compound & space group & case & functional & mean isomer shift against Ru metal [mm/s] \\
\hline
Ta3Ru2Pt & Cmmm & 99Ru Mössbauer spectrum & DFT (r2SCAN) & 0.02 \\
Ru₂TaSc & Pmma, No. 51 & 99Ru Mössbauer spectrum & DFT (r2SCAN) & -0.06 \\
GaRu₃Ge₂ & P4/mmm, No. 123 & 99Ru Mössbauer spectrum & DFT (r2SCAN) & -0.63 \\
Al₁₂Ru₄U₃ & P6₃/mmc, No. 194 & 99Ru Mössbauer spectrum & DFT (r2SCAN) & -0.23 \\
Ru₅FeY₂B₂ & P4/mbm, No. 127 & 99Ru Mössbauer spectrum & DFT (r2SCAN) & -0.19 \\
Ru₄NbY₃ & P4/mmm, No. 123 & 99Ru Mössbauer spectrum & DFT (r2SCAN) & -0.12 \\
Ru₃NbTa₂ & P4/mmm, No. 123 & 99Ru Mössbauer spectrum & DFT (r2SCAN) & 0.00 \\
Ti2Ru4Ga3 & P-3m1 & 99Ru Mössbauer spectrum & DFT (r2SCAN) & -0.36 \\
Ir₃Ru₅ & Pmm2, No. 25 & 99Ru Mössbauer spectrum & DFT (r2SCAN) & -0.03 \\
Ru₂V₂SbAs & Pm, No. 6 & 99Ru Mössbauer spectrum & DFT (r2SCAN) & -0.15 \\
Ru₅MnSc₆ & Immm, No. 71 & 99Ru Mössbauer spectrum & DFT (r2SCAN) & -0.11 \\
ZrRu4Si2 & Pnma & 99Ru Mössbauer spectrum & DFT (r2SCAN) & -0.28 \\